Computed values

1. monoclinic Sn₅SSe₄ (100) surface (C2/m), film 12.1 angstroms in thickness: LDA (remark: doubtful: the cells may differ in a second way, such as a distortion that only some of them made, so their differences needn't come from the stated change) conduction band minimum below the vacuum level 4.32 eV
2. orthorhombic CaAuZn₃ (Cmcm): r²SCAN-L (remark: doubtful: it includes the strain energy of another functional's geometry) E_f -0.38 eV atom⁻¹
3. hexagonal LaZnAsN (112̄0) surface (P6₃mc), film 6.0 angstroms in thickness: HSE06 DOS within ~0.2 eV of E_F 0.743 states/eV per atom
4. orthorhombic TaNiTe₂ (Pmna), free-standing 2D crystal, 1L: rVV10 E_vac − E_F 4.41 eV
5. tetragonal YFe₂GeP (100) surface (I4mm), film 3.9 angstroms in thickness: PBEsol DOS within ~0.2 eV of E_F 0.693 states/eV per atom, spin polarization P close to the Fermi level -7.67 %, maximum spin magnetic moment on a single atom 1.230 μB
6. hexagonal FeGa₂Al₆ (101̄0) surface (P6̄2m), film 12.1 angstroms in thickness: r²SCAN+SOC DOS within ~0.2 eV of E_F 0.295 states/eV per atom, maximum spin magnetic moment on a single atom 1.314 μB, largest orbital moment magnitude on any atom 0.022 μB
7. CsRb3Cd2Pb2 (Pm): GW (G₀W₀@r²SCAN) calculated bandgap 0.62 eV
8. Mg5In (Cmmm), neutral In-on-Mg antisite (site 3 of 3), 36-atom cell: PBEsol DOS within ~0.4 eV of E_F 0.433 states/eV per atom
9. tetragonal Pd₄Au₅ (100) surface (I4/mmm), film 12.8 angstroms in thickness: HSE06 E_vac − E_F 4.97 eV
10. hexagonal NpCl₃ (0001) surface (P6₃/m), film 6.3 angstroms in thickness: HSEsol maximum spin magnetic moment on a single atom 3.961 μB
11. rhombohedral Mg₂Cr₃GaS₈ (R3̄m): r2SCAN (remark: not the ground state) lattice parameter a 7.217 angstrom, unit-cell parameter c 17.69 angstrom
12. trigonal Ti₃WAl₂C₂ (P3m1), Mo-for-Ti substitution (MoTi) (site 2 of 3), 1 out of 12: AM05 DOS within ~0.4 eV of E_F 0.425 states/eV per atom
13. NiRe2O8 (P-3m1): rMS-RPBEl net magnetization 0.18 Bohr magnetons per atom
14. rhombohedral NiCu₂Al₂ (R3m), Sn-for-Al substitution (SnAl) (next to 6 Al and 6 Cu), 1 out of 14: PET-MAD-S 1.6 (machine-learned potential) substitution energy 1.38 eV
15. monoclinic Pd₂InSb (010) surface (P2₁/c), film 9.4 angstroms in thickness: HSE06 E_vac − E_F 4.41 eV
16. hexagonal SrAuSi (P6₃/mmc), neutral Si vacancy (VSi), 24-site supercell, all Δμ = 0 relative to the elemental phases: HSE06 (remark: doubtful: it includes the strain energy of another functional's geometry) E_f 0.83 eV
17. Mg6S5Se (C2/m), (010) surface, 11.1 Å film: HSE12s (remark: doubtful: it includes the strain energy of another functional's geometry) specific surface energy 1.01 J/m2
18. Ni5Al3 (Cmmm): LDA DOS within ~0.4 eV of E_F 0.449 states/eV per atom
19. Ca₂VO₄, (010)-oriented slab, ~14 Å thick, indexed on the ordered crystal's axes, outermost Ca replaced by Mg: r2SCAN net magnetization 0.14 Bohr magnetons per atom
20. orthorhombic Ga₂GeO₅ (Pnnm), Re-for-Ga substitution (ReGa) (6-fold site), 1 out of 8: r2SCAN lattice parameter a 8.070 angstrom, b lattice parameter 8.278 angstrom, unit-cell parameter c 5.973 angstrom, average bond length at the dopant site (6 nearest neighbors) 2.067 angstrom, relative variation of the volume per atom 1.509 %
21. tetragonal Fe₈Ga (I4/mmm): r²SCAN+rVV10 net magnetization 2.30 Bohr magnetons per atom
22. orthorhombic Sr₂Sn₂Bi (110) surface (Cmmm), film 8.7 angstroms in thickness: vdW-DF E_vac − E_F 2.75 eV
23. tetragonal AgZnPO₄ (I4̄): r²SCAN+rVV10 E_f -1.80 eV atom⁻¹
24. L21 Co₂FeAl, In-for-Co substitution (InCo), 1 out of 16: r2SCAN (remark: doubtful) DOS within ~0.4 eV of E_F 0.306 states/eV per atom